Computed values

Task: estimate the HSE06 result for a (311) slab of Pt (platinum) (Fm-3m, #225) (9.5-Å-thick slab).
Answer: density of states within about 0.2 eV of the Fermi level 1.069 states/eV per atom

Task: estimate the HSE06 result for AgAu2RhSc4(11-20) (R-3m, #166) (4.7-Å-thick slab).
Answer: density of states within about 0.2 eV of the Fermi level 0.653 states/eV per atom

Q: What does r2SCAN+SOC give for a neutral Au antisite on the Ca site (Au_Ca) in Au2CaGaGe (P4/nmm, #129) (supercell of 30 atoms)?
A: The density of states within about 0.4 eV of the Fermi level is 0.389 states/eV per atom.

Task: estimate the HSE06 result for In5Sn(10-10) (R32, #155) (9.9-Å-thick slab) (remark: doubtful).
Answer: density of states within about 0.2 eV of the Fermi level 0.336 states/eV per atom

Task: estimate the PBEsol result for Ag7Cu(100) (Cmmm, #65) (19.4-Å-thick slab).
Answer: density of states within about 0.2 eV of the Fermi level 0.274 states/eV per atom

Q: What does r²SCAN give for a neutral Sn vacancy in Pb2Sn2SSe3 (R-3m) (32-atom cell)?
A: The mean outward shift of the defect site's first shell of neighbours is 0.121 Å and the largest shift of a host atom is 0.230 Å.

Q: What does r²SCAN give for a neutral Sb-site vacancy (V_Sb) (10-fold site) in Au3In4Sb2 (P3m1, #156) (supercell of 36 atoms)?
A: The mean outward shift of the defect site's first shell of neighbours is -0.121 Å and the largest shift of a host atom is 0.320 Å.

Task: estimate the PBEsol result for a (100) film of Ba2Cu2O3 (about 13 Å thick (on the ordered crystal's own axes), with Pb for the outermost Ba).
Answer: electron affinity 3.53 eV